Calculated properties

[r2SCAN meta-GGA] Cu2ZnSiS2Se2 (P1): volume per atom = 19 Å^3/atom
[MACE-MPA-0 (machine-learned potential)] MnGaB (Cmmm): lowest zone-center optical phonon frequency (negative if imaginary) = 69.06 cm-1
[HSE06@PBE] cubic BAs (F-43m): theoretical Eg^dir = 4.090 eV; vs measured: smallest direct gap = 4.12 eV (298 K, ellipsometry)
[sX-LDA] CsNaTeSe (P3m1): theoretical Eg^dir = 0.913 eV, mh* (harmonic average over directions) = 1.633 m_e